heavily doped InGaZnO₄ (R3m) in which 1.4×10²¹ manganese atoms per cm³ replace 11.1% of the indium atoms, layered Ga/Zn ordering, periodically repeated neutral impurities, r2SCAN lattice of the pure host crystal, spin-orbit coupling not included by r²SCAN (remark: not checked against measurements) -> band centre of the minority-spin Mn d states in the conduction band above the VBM 4.11 eV, onset of the minority-spin Mn d-derived conduction-band states above the VBM 3.54 eV, minority-spin Mn d CB-resonance top, E − E_VBM 5.35 eV, fractional occupation of the conduction-band Mn d level in the minority spin channel 0.0 %, Mn weight of the minority-spin Mn d level in the CB 71 %
Si₃Ge in the P-4m2 structure with 2.08% substitution of Si by Mn (7.5×10²⁰ cm⁻³), ordered alloy, periodic neutral dopants, 2Si+2Ge neighbor site, undoped r2SCAN lattice parameters, site sym. mm2, w/o SOC by LAK on r2SCAN geometries (remark: not checked against measurements; another form is close in energy, and other methods may prefer it; its carriers are neither clearly free nor bound; the valence band edge is ill-defined) -> band centre of the minority-spin Mn d states in the conduction band above the VBM 1.83 eV, onset of the minority-spin Mn d-derived conduction-band states above the VBM 1.21 eV, minority-spin Mn d CB-resonance top, E − E_VBM 2.75 eV, fractional occupation of the conduction-band Mn d level in the minority spin channel 0.0 %, Mn weight of the minority-spin Mn d level in the CB 46 %